Simulation summary

At the r2SCAN+D4 level, monoclinic InS (indium(II) sulfide) (C2/m) shows a directional harmonic mean hole mass ⟨1/m_h*⟩⁻¹ of 0.416 m_0.

According to DFT-PBE, hexagonal SiSbAsO7 (P6_3) has a directional harmonic mean hole mass ⟨1/m_h*⟩⁻¹ of 3.039 m_0.